compound; space group; method; G_Hill [GPa]; aggregate Young's modulus Y (VRH) [GPa]; max. Γ phonon freq. (computed cell) [1/cm]; energy relative to the composition-weighted average of YHfIr2 and YHfRu2 in their P4/mmm forms [meV per atom]; Poisson's ratio (Voigt–Reuss–Hill average); polycrystalline longitudinal elastic wave velocity vl [km/s]
tetragonal Y2Hf2RuIr3; I4mm; MACE-MPA-0 (machine-learned potential); 49.92; 135.4; 183.1; -17.34; 0.357; 4.091